First-principles data

r2SCAN+rVV10 gives an N atom (bonded to 2 C and Hf; N-C 1.45 Å, N-Hf 2.00 Å) of intact adsorbed HfCp(NMe2)3 on F-covered Si(100)-p(2×1) with all dimers doubly occupied (one F per dimer Si) (coverage 0.85 × 10¹⁴ cm⁻²) (remark: partly dissociated, with a bond stretched by over 18%; at best metastable, as a reacted form is lower) a height h above the top non-H atom of the adsorbate-free slab of 2.4 Å.